DFT results

baddeleyite-type HfO₂, Wᵢ, total spin moment of 1 μB in the -3 charge state and 0 μB in the -4 charge state / DD-r2SCAN (remark: one charge is never the lowest (negative U)) / mass-weighted lattice relaxation ΔQ between the -3 and -4 charge states: 7.32 amu^½ Å / max. atomic displacement, -3/-4: 0.39 Å